Computed values

Pt_6 cluster on the clean wurtzite ZnO(10-10) surface, lowest-energy isomer identified, without surface reaction
functional: HSE06+D3(BJ)//r2SCAN+rVV10
remark: the same calculation in r2SCAN+rVV10 missed its lab check; the intact adatom is only metastable; rests on an intact structure that is metastable against reacting with the surface; the program warned about an electronic state
binding energy per atom against isolated adatoms (positive if bound): 1.35 eV